Cd5Zn22O27 (space group Imm2, orthorhombic) / PBE0 / magnetic moment 0.00 μB per atom